Simulation summary

Q: What does r²SCAN molecular dynamics give for the recoil ejection of SiCl from the surface of initially bare Si(100), with buckled dimers (p(2×2)), then modified (added Cl: 5.1 per nm²) (kick along the outward normal to the group SiCl as a whole, which has 3 Si-Si bonds to the surface and whose Si lies 1.94 Å below the highest atom, 1.18 nm² cell at 0 K, one trajectory after a recoil of 9.406 eV)?
A: The force pulling the SiCl back (at 117.52 fs) is 0.61 eV/Å and the force pulling the SiCl back (at 151.04 fs) is 0.21 eV/Å.